trigonal InAu2PdCo (space group P3m1) was studied in r2SCAN meta-GGA, where its energy of formation equals -0.07 eV/atom.
Within vdW-DF-cx, rhombohedral GaAu2PtSc4 (space group R-3m) (remark: doubtful: it includes the strain energy of another functional's geometry) is found to have an energy of formation of -0.90 eV/atom.
rhombohedral Zn4Mg3Se7 (space group R3m) was studied in PET-MAD-S 1.6 (machine-learned potential), where its energy of formation equals -1.12 eV/atom.
tetragonal Ni2Pt2Co3Mn3 (space group P4mm) was studied in GGA-PBEsol, where its energy of formation equals 0.01 eV/atom.
Within GGA-PBEsol, PtPd2Ni4 (space group R3m) (spins ferromagnetic) is found to have an energy of formation of 0.05 eV/atom.
orthorhombic SnPb2S3 (space group Pmmn) was studied in DFT-LDA, where its energy of formation equals -0.58 eV/atom.
Within PET-OMat-S (machine-learned potential), orthorhombic Al8NiTa2Ti (space group Pmm2) is found to have an energy of formation of -0.29 eV/atom.
YPdHg (space group P-62m) was studied in r2SCAN meta-GGA, where its energy of formation equals -0.77 eV/atom.
Within r2SCAN meta-GGA, orthorhombic Sc2SSe2 (space group Immm) is found to have an energy of formation of -2.02 eV/atom.
Within GGA-PBEsol, orthorhombic InPd4Au (space group Cmmm) is found to have an energy of formation of -0.31 eV/atom.
Within DFT-LDA, monoclinic Al2Ba4Ge2AsP (space group Pm) (remark: doubtful: it includes the strain energy of another functional's geometry) is found to have an energy of formation of -0.69 eV/atom.
Within r2SCAN meta-GGA, Zr4InGaC2 (space group R-3m) is found to have an energy of formation of -0.85 eV/atom.
hexagonal Cr5Ge3C (space group P63/mcm) was studied in PET-OMat-S (machine-learned potential), where its energy of formation equals -0.02 eV/atom.
Within GGA-PBEsol, trigonal Pt2RhFe5 (space group P3m1) is found to have an energy of formation of 0.10 eV/atom.
monoclinic Pb2Zn2Ba3Ge2 (space group Cm) was studied in r2SCAN meta-GGA, where its energy of formation equals -0.57 eV/atom.
monoclinic Cu4InCo (space group Pm) was studied in GGA-PBEsol, where its energy of formation equals 0.17 eV/atom.